Calculated properties

MoBi22YAs8Te24 in Cm, monoclinic / r²SCAN+rVV10 (remark: the magnetic order is undecided) / total magnetic moment per atom 0.1 μB/atom
VAg3Se4 in Pmn2_1, orthorhombic / r²SCAN+rVV10 / total magnetic moment per atom 0.0 μB/atom